DFT (LDA) run on tetragonal RbCuGaN2 (P-4m2) finished: D(E) averaged from about 0.2 eV below to about 0.2 eV above E_F = 0.266 states/eV per atom, DOS spin polarization near E_F = -7.77 %, maximum local spin moment = 0.365 Bohr magnetons
DFT-r2SCAN run on cubic Cd3GaN (Pm-3m) finished: average volume per atom = 19.4 Å³ per atom
MACE-MPA-0 (machine-learned potential) run on YCuOS (Pmm2) finished: bulk modulus = 92 GPa
rev-vdW-DF2 run on tetragonal KLiTe (P4/nmm) finished: conduction-band effective mass = 0.21 mₑ